First-principles data

low-density amorphous InGaZnO4 (5.53 g/cm³), In atom (bonded to 5 O at 2.07 to 2.23 Å), no defects, quench #4; HSE06 on r²SCAN geometries (remark: such values missed their lab check, which had only other elements; a learned potential made the glass); C_Q(¹¹⁵In) 133 MHz